| compound | space group | case | theory | remark | result |
|---|---|---|---|---|---|
| Al (aluminium) | Fm-3m | He interstitial migration | r2SCAN+rVV10 on rescaled r2SCAN geometries | not checked against measurements | E_m (3D diffusion, without ZPE) 0.15 eV; E_m for 3D diffusion (incl. r2SCAN ZPE) 0.11 eV |
| WC (tungsten monocarbide) | P-6m2 | F interstitial migration, along the migration path, F displaces a host C atom and occupies its site | DFT-r2SCAN | not checked against measurements; a lower path may have been missed | E_m (3D diffusion, without ZPE) 3.65 eV; 3D migration energy barrier E_m with zero-point correction 3.60 eV |